Simulation summary

We ran r2SCAN meta-GGA on Ba2GeSi in Amm2 and found that its elastic constant (C11) is 67.1 GPa, its elastic constant (C12) is 17.0 GPa, its elastic constant (C13) is 14.8 GPa, its elastic constant (C22) is 70.5 GPa, its elastic constant (C23) is 26.7 GPa and its elastic constant (C33) is 52.1 GPa.
We ran r2SCAN meta-GGA on Nb6Mo5Al in Immm and found that its elastic constant (C11) is 312 GPa, its elastic constant (C12) is 148 GPa, its elastic constant (C13) is 174 GPa, its elastic constant (C22) is 344 GPa, its elastic constant (C23) is 142 GPa and its elastic constant (C33) is 307 GPa.
We ran r2SCAN meta-GGA on Ir3PdSi4 in Pm and found that its elastic constant (C46) is -4.9 GPa.
When Ag3BiS3 in R3c is calculated with r2SCAN meta-GGA, the elastic constant (C11) is 52.5 GPa, the elastic constant (C12) is 30.1 GPa, the elastic constant (C13) is 26.8 GPa, the elastic constant (C33) is 32.1 GPa, the elastic constant (C44) is 11.5 GPa and the elastic constant (C14) is 0.4 GPa.